First-principles data

Crystal, Space group, System, Method, Remark, Result
cubic molybdenum (Mo), "Im-3m, #229", "O atoms randomly occupying interstitial sites, 3.0 for every 100 atomic sites of the perfect crystal", PBEsol, -, closest O···O contact 2.56 Å; minimum interatomic distance r_min for O-Mo pairs 1.95 Å; closest Mo···Mo contact 2.43 Å
Td-niobium iridium tetratelluride, -, "r²SCAN geometry, a < b < c setting", PBEsol, "without dispersion, so weakly bound layers or chains may lie too far apart", areal ballistic conductance for transport normal to the (111) plane 0.0847 ×10¹⁵ S/m²
the reaction Ta(HBr)(NH)Br2* → Ta(NH)Br2* + HBr* on N-terminated ε-TaN(10-11), -, -, harmonic transition-state theory on optB88-vdW//rev-vdW-DF2, the same calculation in rev-vdW-DF2 missed its lab check on barriers, "200 °C forward rate constant, log10(k/s⁻¹) 8.4; 300 °C forward rate constant, log10(k/s⁻¹) 9.1; 400 °C forward rate constant, log10(k/s⁻¹) 9.6; lg(k_rev/s⁻¹) at 300 °C, site-normalised, unit coverages 3.9"
cubic cobalt monoaluminide (CoAl), "Pm-3m, #221", "C bound to the Al vacancy, C neighbors: 4 Co + 1 Al, incl. vacancy formation energy, μ(C) = μ(diamond), μ(Al) = μ(elemental Al)", RPBE on rescaled r2SCAN geometries, "not checked against measurements; run without spin, though r2SCAN would give the crystal moments", E_sol (no ZPE) 4.03 eV
single Cu atom on freestanding 1H-MoS₂ monolayer with two adjacent S column vacancies (four S atoms missing), -, "adsorption configuration, supercell of 77 atoms excluding the adatom", HSE06+rVV10 on r2SCAN+rVV10 geometries, -, HOMO energy referenced to vacuum at the atom-bearing face -5.92 eV; lowest unoccupied eigenvalue aligned to the electrostatic vacuum potential on the atom's side -4.89 eV
gas-phase ion-pair formation e⁻ + GeMe3(acac) → GeMe2(acac)⁺ + CH3⁻ + e⁻, -, acac: acetylacetonato, PBE0-D3(BJ)//ωB97X-D3(BJ), not checked against measurements, 0 K thermochemical threshold energy 7.52 eV
a-InGaZnO (In:Ga:Zn = 1:3:2), -, "O atom (bonded to 1 In and 2 Ga; 3.24 Å from the defect) at an O vacancy (charge 0; the missing O was bonded to 2 In and 1 Ga; nearest metals In at 1.6 Å, Ga at 1.9 Å, In at 2.0 Å, Ga at 3.2 Å and Ga at 3.2 Å)", HSE06 on r2SCAN geometries, such values missed their lab check; a learned potential made the glass, ¹⁷O C_Q 5.65 MHz
the reaction CHNH2* → NH2* + CH* on W(110), -, -, r2SCAN+rVV10//rev-vdW-DF2, not checked against measurements, reaction energy for separately adsorbed reactants and products -1.70 eV
β-trisilicon tetranitride, -, "magnesium on the silicon site paired with a nitrogen vacancy defect (MgSi–VN), defect charge +1, at the N position coordinated by 3 silicon atoms at 1.73 Å", r2SCAN, such values missed their lab check, "N 1s initial-state CLS (binding-energy scale, perfect-crystal reference) of one atom at a distance of 2.2 Å from the defect centre -1.00 eV; initial-state N 1s BE shift vs. the perfect crystal (avg. of 2 atoms, 2.3 Å from defect center) -1.24 eV; N 1s initial-state CLS (binding-energy scale, perfect-crystal reference) of one atom at a distance of 2.8 Å from the defect centre 1.58 eV; initial-state N 1s BE shift vs. the perfect crystal (avg. of 2 atoms, 2.9 Å from defect center) 0.77 eV; initial-state N 1s BE shift vs. the perfect crystal (avg. of 2 atoms, 3.3 Å from defect center) 1.23 eV; initial-state N 1s BE shift vs. the perfect crystal (avg. of 2 atoms, 3.5 Å from defect center) 1.31 eV"
CH₃Br* → CH₃* + Br* step on the Al-terminated γ-TiAl(110) slab, -, -, RPBE//rev-vdW-DF2, -, barrier height from the adsorbed reactant to the transition state 0.82 eV; E_TS − E(gas-phase reactant) 0.83 eV
β-gallium sesquioxide, "C2/m, #12", "hydrogen interstitial paired with an oxygen self-interstitial (Hᵢ–Oᵢ), q = +1, 3-coordinate O site, point group C1", r2SCAN, -, "smallest bond length r(H–O) at the defect centre (80-site cell, one-point Brillouin-zone sampling) 1.013 Å; H···O separation between the defect's hydrogen atom and the nearest acceptor it points towards in the 80-site cell with a single k-point 1.491 Å; oxygen–oxygen bond distance in the defect centre (cell of 80 sites, Brillouin zone sampled at one point) 1.430 Å; net integrated spin magnetization 0 Bohr magnetons"
H in the core of the Σ13 (320)[001] STGB in FCC Cu, -, "interstitially segregated, 4.34 solute atoms per square nanometre", r2SCAN + Landauer transport, this method missed its lab check on pure metals' clean boundaries; may not be converged, change in specific resistance relative to the clean grain boundary 0.076 fΩ m²; resistance–area product (RA) 0.193 fΩ m²; average reflection probability R 18.4 %; Landauer conductance per unit area 0.9516 ×10¹⁵ S/m²